Simulation summary

Calculations on an ordered monolayer of the amine C18H39N (R-NH2 → RNH2*, R = octadecyl) on bare Cu(110) with r2SCAN+rVV10 on rev-vdW-DF2 geometries (remark: this kind of calculation missed its lab check) yield a most stable coverage by energy per molecule (among 3.72, 4.46 and 5.58) of 4.46 molecules/nm².
With BEEF-vdW on rev-vdW-DF2 geometries, we obtain for an ordered monolayer of the thiol C10H5F17S (R-SH → RS* + H*, R = 1H,1H,2H,2H-perfluorodecyl, H* on a surface anion) on (001) face of bare monoclinic ZrO2 (remark: this kind of calculation missed its lab check; at one density or more, includes a rearrangement of the surface) a most stable coverage by energy per molecule (among 1.86, 2.48 and 3.73) of 2.48 molecules/nm².
With optB88-vdW on rev-vdW-DF2 geometries, we obtain for an ordered monolayer of the carboxylic acid C11H5F17O2 (R-COOH → RCOO* + ½ H2, R = 1H,1H,2H,2H-perfluorodecyl) on bare Au(111) surface (remark: this kind of calculation missed its lab check; without the herringbone reconstruction) a most stable coverage by energy per molecule (among 2.29, 2.75 and 3.43) of 3.43 molecules/nm².
Calculations on an ordered monolayer of the phosphonic acid C8H19O3P (R-PO(OH)2 → RPO3* + H2, R = octyl) on bare Al(111) surface with rev-vdW-DF2 (remark: this kind of calculation missed its lab check; at one density or more, the molecules pull a cation off the surface, and may etch it) yield a most stable coverage by energy per molecule (among 3.63, 4.15 and 4.84) of 4.84 molecules/nm².
With rev-vdW-DF2, we obtain for an ordered monolayer of the silanetriol C11H24O3Si (O-H* + R-Si(OH)3 → O-Si(OH)2R* + H2O, R = undec-10-enyl) on (0001)-oriented α-Al2O3 with a hydroxylated surface (15.3 bridging OH sites/nm²) (remark: this kind of calculation missed its lab check; the silanes aren't cross-linked) a packing density with the lower energy per molecule (3.41 vs. 5.11) of 3.41 molecules/nm².
With optB88-vdW on rev-vdW-DF2 geometries, we obtain for an ordered monolayer of the thiol C12H23F3S (R-SH → RS* + ½ H2, R = 12,12,12-trifluorododecyl) on bare Ta(110) (remark: this kind of calculation missed its lab check) a most stable coverage by energy per molecule (among 3.26, 3.72 and 4.35) of 3.26 molecules/nm².
With r2SCAN+rVV10 on rev-vdW-DF2 geometries, we obtain for an ordered monolayer of the phosphonic acid C6H2F5O3P (R-PO(OH)2 → RPO3H* + H*, R = pentafluorophenyl, H* on a surface anion) on (001) face of bare monoclinic HfO2 (remark: this kind of calculation missed its lab check; at one density or more, protons moved, so the layer isn't quite the equation's product; at one density or more, includes a rearrangement of the surface; at one density or more, the reference surface relaxed to a lower form) a most stable coverage by energy per molecule (among 1.9, 2.53 and 3.79) of 1.90 molecules/nm².
Calculations on an ordered monolayer of the phosphonic acid C11H23O3P (R-PO(OH)2 → RPO3H* + ½ H2, R = undec-10-enyl) on unmodified RuAl (110) surface with rev-vdW-DF2 (remark: this kind of calculation missed its lab check; r2SCAN+rVV10's magnetism here may be an artefact) yield a packing density with the lower energy per molecule (3.19 vs. 3.99) of 3.19 molecules/nm².
Calculations on an ordered monolayer of the amine C18H39N (R-NH2 → RNH2*, R = octadecyl) on unmodified GaN (10-10) surface with optB88-vdW on rev-vdW-DF2 geometries (remark: this kind of calculation missed its lab check; at one density or more, protons moved, so the layer isn't quite the equation's product) yield a most stable coverage by energy per molecule (among 2.43, 3.04 and 4.06) of 3.04 molecules/nm².
Calculations on an ordered monolayer of the thiol C10H5F17S (R-SH → RS* + H*, R = 1H,1H,2H,2H-perfluorodecyl, H* on a surface anion) on rutile GeO2, clean (110) surface with r2SCAN+rVV10 on rev-vdW-DF2 geometries (remark: this kind of calculation missed its lab check; sensitive to the slab's thickness) yield a most stable coverage by energy per molecule (among 2.24, 2.8 and 3.74) of 2.24 molecules/nm².
Calculations on an ordered monolayer of the phosphonic acid C11H25O4P (R-PO(OH)2 → RPO3H* + ½ H2, R = 11-hydroxyundecyl) on bare Ag(111) with BEEF-vdW on rev-vdW-DF2 geometries (remark: this kind of calculation missed its lab check) yield a most stable coverage by energy per molecule (among 3.47, 3.97 and 4.63) of 3.97 molecules/nm².
With optB88-vdW on rev-vdW-DF2 geometries, we obtain for an ordered monolayer of the thiol C18H38S (R-SH → RS* + H*, R = octadecyl, H* on a surface anion) on unmodified MgO (100) surface (remark: this kind of calculation missed its lab check; at one density or more, protons moved, so the layer isn't quite the equation's product) a most stable coverage by energy per molecule (among 3.25, 3.79 and 4.55) of 4.55 molecules/nm².